First-principles data

- Si hopping along Si³⁺-O-Si⁴⁺ at a Si(001)/SiO2 interface, model B (across 1: Si-O-Si 123°) at +4.0% strain: PET-MAD (a learned potential) energy of formation relative to the atom in the silicon crystal 2.55 eV, energy difference for the hop (final minus initial) 0.180 eV